First-principles data

compound & symmetry & case & functional & remark & result \\
\hline
zinc-blende gallium(III) arsenide & F$\bar{4}$3m, #216 & C$_{Ga}$ defect, neutral, 1 unpaired electron, 1e20 defects/cm³, 300 K, relaxation-time approximation & r2SCAN + T-matrix and Boltzmann transport & this method missed its lab check; leaves out scattering by the defect's spin or reorientation; the change in the bonds probably reaches beyond the atoms calculated & 50% accumulation frequency of the lattice thermal conductivity 1.5 THz; phonon MFP Λ at κ$_{cum}$/κ$_L$ = 50% 200 nm \\
Ga$_2$O$_3$ with an amorphous structure & - & Ga atom (with a share of the trapped electrons; neighbours O at 1.88, 1.97 and 1.99 Å; nearest metal Ga at 2.67 Å; 1.55 Å from the defect) at an O vacancy (charge 0; the missing O was bonded to 3 Ga; nearest metals Ga at 1.5 Å, Ga at 1.6 Å, Ga at 2.2 Å, Ga at 3.4 Å and Ga at 3.5 Å) & LAK on r2SCAN geometries & such values missed their lab check; a learned potential made the glass & nuclear quadrupole coupling constant C_Q of ⁷¹Ga -28.3 MHz; η$_Q$ 0.35 \\
amorphous Si$_3$N$_4$ bearing 4.3 fluorine atoms and 4.3 NH groups per square nanometer & - & reaction N-H* + Ru(tmm)(CO)3 → N-Ru(CO)3(tmm·H)* (Ru(tmm)(CO)3 = tricarbonyl(trimethylenemethane)ruthenium), 1.16 nm² cell, gas at 10 Pa & transition-state theory on rev-vdW-DF2//r2SCAN+rVV10 & this method missed its lab check on sticking probabilities; its edge-sharing tetrahedra may be unusually reactive; one patch of a glass that a learned potential made; the product can fall back, so it assumes a further step that takes 1 s; the saddle may be that of another motion; the slab has a lower form & log10 of the site-normalised net rate (s⁻¹) at 150 °C, parallel reactions not considered -11.7; log10 of the site-normalised net rate (s⁻¹) at 250 °C, parallel reactions not considered -12.0; log10 of the site-normalised net rate (s⁻¹) at 350 °C, parallel reactions not considered -12.2; log10 of the site-normalised net rate (s⁻¹) at 450 °C, parallel reactions not considered -12.4 \\
Al/Co-terminated CoAl(110) with one Co atom 0.2 Å below the surface replaced by Ag & - & - & rev-vdW-DF2 & this method missed its lab check on pure metals & Ag-for-Co substitutional energy E$_{subst}$ (reference states: pure solid Ag, pure ferromagnetic solid Co) 0.04 eV; segregation energy relative to the equivalent site 4.1 Å below the surface (negative if this site is favored) -1.91 eV \\